Calculated properties

Q: What does r2SCAN ΔSCF on r2SCAN+rVV10 geometries give for a surface Zr atom (bonded to 6 O, and to F of the adsorbate; 1.6 Å below the adsorbate-free surface's top heavy atom) beside intact adsorbed BF3 on surface-hydroxylated m-ZrO2(-111) (4.5 OH_br/nm²) (coverage 0.75 per nm²) (remark: its lab check passed, but had no case like this; a bond of the surface opens; less sure for a transition metal in a compound)?
A: The Zr 3d5/2 BE shift from the substrate signal is 0.26 eV, the initial-state Zr 3d5/2 chemical shift referenced to the substrate signal is 0.12 eV and the final-state contribution to the Zr 3d5/2 core-level shift relative to the substrate peak is 0.14 eV.